Simulation summary

Calculations on Si–N bond cleavage in the silicon oxynitride cluster model Si(NHSiH3)(OSiH3)(OH)-NHSiH3 by HF2⁻ in aqueous solution (extra explicit waters: 3, etchant: 1 M, mechanism: associative) with ωB97M-V/SMD//B3LYP-D4 (remark: this method missed its lab check; ωB97M-V's Si-N barriers are far below those from measured etch rates) yield a Gibbs energy barrier at 25 °C (largest rise from the reactants or any minimum reached first) of 43.0 kJ/mol, a log10 of the Eyring rate per bond in s⁻¹ (25 °C, 1 mol/L of etchant) of 5.3 and a log10 of the second-order Eyring rate constant per bond in L mol⁻¹ s⁻¹ (25 °C, dilute limit) of 5.3. With ωB97M-V/SMD//B3LYP-D4, we obtain for the aqueous cleavage of the Si-C bond of Si(OH)3-CH2SiH3 (a cluster model of SiC or SiCO) by OH⁻ (1 further explicit water, etchant at 1 mol/L, associative path) (remark: this method missed its lab check; with so few waters the separated reactants lie too high, so the etchant seems too reactive) a Gibbs energy barrier at 25 °C (largest rise from the reactants or any minimum reached first) of 88.0 kJ/mol, a log10 of the Eyring rate per bond in s⁻¹ (25 °C, 1 mol/L of etchant) of -2.6 and a log10 of the second-order Eyring rate constant per bond in L mol⁻¹ s⁻¹ (25 °C, dilute limit) of 1.4.